* K/Nb co-doped perovskite CaTiO<sub>3</sub> (1 K_Ca + 1 Nb_Ti per 8 f.u.), space group P1, single quasi-random configuration, relaxed stress-free cell: r2SCAN+rVV10 (remark: not checked against measurements) average distance from Ca to its bonded neighbors 2.490 Å, shortest Ca bond length 2.333 Å, effective coordination number (ECN) of calcium 8, greatest distance of any Ca atom from its ideal site 0.31 Å, average distance from K to its bonded neighbors 2.693 Å, shortest K bond length 2.491 Å
* defective CaTiO<sub>3</sub> in the perovskite structure with 1 O vacancy and 1 Ti-site Zn per 8 f.u., space group P1, fully optimized lattice, most stable atomic arrangement found: r2SCAN+rVV10 (remark: not checked against measurements) average distance from Ca to its bonded neighbors 2.455 Å, shortest Ca bond length 2.265 Å, effective coordination number (ECN) of calcium 7.3, greatest distance of any Ca atom from its ideal site 0.34 Å, average distance from Ti to its bonded neighbors 1.942 Å, shortest Ti bond length 1.742 Å